Computed values

cubic Y2O3, Zr_Y–O_i complex, charge -1, on the Y site with 6 O at 2.25 to 2.33 Å, atom: Y with 7 O at 2.25 to 2.45 Å, 2.3 Å from the defect
functional: HSE06 ΔSCF on r2SCAN geometries
remark: such values missed their lab check, which had only other elements
Y 3d XPS chemical shift vs. the equivalent site in the defect-free crystal: -0.35 eV
Y 3d XPS chemical shift vs. the mean of all yttrium sites in the defect-free crystal: -0.38 eV